DFT results

pyrochlore Sc2Ge2O7 / DFT (PBEsol) / length of lattice vector a 9.621 angstrom / density 5.178 g/cm³ / mean nearest-neighbour (NN) spacing 1.938 angstrom / shortest Ge–neighbor distance in the first coordination shell 1.883 angstrom / distance from Ge to its farthest first-shell neighbor 1.883 angstrom